Task: estimate the PBEsol ΔSCF on r2SCAN+rVV10 geometries result for a C atom (in C7H9; bonded to H and 2 C, and to Ir of the surface; one of 2 alike) of the adsorbed product of the step Ru(EtCp)2 → Ru(EtCp)* + EtCp* on p(2×2)-O/Ir(111) (0.25 ML, fcc hollow) (0.98 nm⁻² coverage) (remark: its lab check passed, but had no case like this; the product may have lower forms).
Answer: core-level C 1s binding energy (from the Fermi level, calibrated to one measured line) 283.82 eV

Q: What does r2SCAN+rVV10 give for a surface Zr atom (bonded to 6 O, and to N of the adsorbate; 1.1 Å below the adsorbate-free surface's top heavy atom) beside intact adsorbed Hf(NMe2)4 on hydroxylated monoclinic ZrO2(-111), with 4.5 bridging OH per nm² (coverage 0.75 per nm²) (remark: a bond of the surface opens)?
A: The shortest bond length Zr-O is 2.11 Å, the longest bond length Zr-O is 2.29 Å and the bond length Zr-N (to the adsorbate) is 2.43 Å.

Task: estimate the HSE06 on r2SCAN geometries result for a recoiling W atom in WS2 (tungsten disulfide) (2H polytype, 6-fold S-coordinated, 150-atom supercell at 0 K, r2SCAN+rVV10 lattice constants, recoil along [-1 0.5 0.5 0.29], 24° from the nearest bond direction, impact parameter 1.0 Å to the S atom 2.2 Å ahead, single trajectory at a 20.6 eV recoil) (remark: not checked against measurements).
Answer: energy stored in the relaxed damage 10.28 eV

Task: estimate the HSE06 ΔSCF on r2SCAN+rVV10 geometries result for a C atom (bonded to 3 H and Si; one of 3 alike) of intact adsorbed SiMe3(NMe2) on hydroxylated wurtzite ZnO(0001) (5.6 bridging OH/nm²) (0.92 nm⁻² coverage) (remark: its lab check passed, but had no case like this; the slab has an unscreened polarization field; the slab's own field lowers the top's lines by roughly 0.2 eV against the substrate's; a bond of the surface opens).
Answer: core-level C 1s binding energy (from the vacuum level of the adsorbate-free surface, calibrated to one measured line) 288.45 eV

Q: What does RPBE//r2SCAN+rVV10 give for the reaction Si* + 2 Al(CH3)3(g) → [2 Al in Si's place, with 2 CH3 adsorbed]* + Si(CH3)4(g) at a top Si atom (originally bonded to 4 O) on amorphous SiO2 with 1.4 free OH per nm² (1.45 nm^2 surface supercell) (remark: not checked against measurements; a state may be metastable; another Si also takes a fifth neighbour, which the equation doesn't show; one patch of a glass that a learned potential made; the site is in a strained three-membered ring; the surface is metastable, as it has a lower form)?
A: The reaction energy of the conversion is -3.65 eV.

Task: estimate the PBEsol result for amorphous Ni30Al45O25 (melt-quenched) (remark: its elements have begun to separate, so it may depend on the cell's size; a learned potential made the glass).
Answer: shortest distance from O to the nearest O 2.40 Å, shortest distance from O to the nearest Ni 1.98 Å, shortest distance from O to the nearest Al 1.71 Å, shortest distance from Ni to the nearest Ni 2.18 Å, shortest distance from Ni to the nearest Al 2.23 Å and shortest distance from Al to the nearest Al 2.53 Å

Q: What does r2SCAN+rVV10 on rescaled r2SCAN geometries give for P trapped at a vacancy of Si in cubic Mo3Si (trimolybdenum silicide) (Pm-3n) (vacancy creation plus P insertion beside 12 Mo, PH3 dissociating to supply P and give off H2, removed Si at the pure element's chemical potential) (remark: not checked against measurements)?
A: The solution energy (without zero-point energy) is 0.42 eV and the solution energy (with zero-point energy from r2SCAN) is 0.23 eV.

Task: estimate the TASK result for V_N near the Si4O5N2/Si(001) interface (1.7 Å from interface 1 in a-Si4O5N2, coordinated by 3 Si) (remark: one site in one model; the carrier is trapped on other atoms nearby; its rebonding leaves an atom further out short of a bond; not converged with the cell's size; the same calculation in HSE06 missed its lab check).
Answer: effective correlation energy U (charge 0) 0.23 eV

Q: What does r2SCAN give for vacancy-mediated migration of Bi in tetragonal MoSi2 (molybdenum disilicide) (I4/mmm) (Si-site substitutional–vacancy pair, vacancy also on the Si site) (remark: not checked against measurements; activation energies built on it missed their lab check)?
A: The migration barrier (within the (001) plane) is 1.10 eV, the upper bound on the migration barrier (in all three dimensions) is 2.15 eV and the top of the highest hop in which the guest moves (above the lowest guest-vacancy pair) is 0.49 eV.

Q: What does HSE06 give for the In–Mg complex (In_Ga–Mg_Ga) in GaN (gallium nitride) (charge 0, spin 1/2, about C1 symmetry, nucleus: Mg with 4 N at 2.03 to 2.05 Å, part of the defect, 2.05 Å from the atom with the most spin) (remark: may not be the lowest state of this charge; the cell is far too small for this state; sensitive to the k-mesh; the isotropic part lacks core polarization)?
A: The isotropic ²⁵Mg hyperfine coupling a is 2.78 MHz and the axial ²⁵Mg hyperfine coupling b (A∥ = a + 2b) is -0.22 MHz.

Q: What does HSE06 give for complex of W_Mo and a nearby H adatom in unsupported monolayer 2H-MoTe2 (remark: the same atoms are lower as another defect; such values missed their lab check)?
A: The transition level above valence band (+1/0) is 0.90 eV, the transition level below conduction band (+1/0) is 0.67 eV, the transition level relative to the vacuum level (+1/0) is -4.32 eV, the transition level above valence band (0/-1) is 1.40 eV, the transition level below conduction band (0/-1) is 0.17 eV and the transition level relative to the vacuum level (0/-1) is -3.81 eV.

Task: estimate the r2SCAN-D4/SMD//B3LYP-D4 result for the aqueous reaction Si(CH3)2(OSiH3)(CH=CH2) + H2O → Si(OH)(CH3)2(CH=CH2) + SiH3(OH) (undissociated molecules at 1 mol/L in pure water, no explicit solvent) (remark: checked against only a few measurements).
Answer: Gibbs energy of reaction at 25 °C 7.7 kJ/mol

Q: What does PBEsol on r2SCAN+rVV10 geometries give for a freestanding AlN thin film with (100) surfaces and 8 cation layers derived from the Fm-3m rocksalt structure (double-sided adsorption, 2 H2O per side per (2×2) cell of 32 Å²) (remark: not checked against measurements; it may have no barrier to the lower form; sensitive to the arrangement of H; only metastable)?
A: The magnitude of the difference between its faces' vacuum levels is 0.00 eV.

Task: estimate the HSE06 on r2SCAN geometries result for an O atom (neighbours Ga at 1.87 Å (which has 4 O), Ga at 1.91 Å (3 O), In at 2.24 Å (6 O); 5.46 Å from the defect) at an O vacancy holding one H (charge 0; as H on metal; the missing O was bonded to 1 In, 2 Ga and 1 Zn; nearest metals Ga at 1.8 Å, Ga at 2.2 Å, In at 2.4 Å, Zn at 2.9 Å and Ga at 3.6 Å) in a-In–Ga–Zn–O with cation ratio In:Ga:Zn = 2:3:1 (remark: not checked against measurements; a learned potential made the glass; it may ionize in a larger cell; this form is never the stable one in HSE06).
Answer: isotropic ¹⁷O hyperfine coupling -94.0 MHz, principal ¹⁷O hyperfine value (smallest in size) -85.0 MHz, principal ¹⁷O hyperfine value (middle in size) -85.0 MHz and principal ¹⁷O hyperfine value (largest in size) -111 MHz

Task: estimate the TASK result for an O vacancy near the interface of SiO2 on relaxed Si0.25Ge0.75(001) (2.9 Å from interface 2 in a-SiO2, coordinated by 2 Si) (remark: one site in one model; the same calculation in HSE06 missed its lab check).
Answer: effective correlation energy U (charge +1) -2.62 eV

Task: estimate the LAK on r2SCAN geometries result for SnO2:I (P42/mnm, 1.04% of O sites, [I] = 5.7×10²⁰ cm⁻³) (neutral dopants in periodic images, cell of undoped host at r2SCAN, C_s, no SOC) (remark: the same calculation in HSE06 missed its lab check; another form is close in energy, and other methods may prefer it).
Answer: Fermi level above the valence band edge 3.091 eV, rise of the absorption edge 1.036 eV, optical effective mass of the electrons 0.357 m_e and unscreened plasma energy 1.49 eV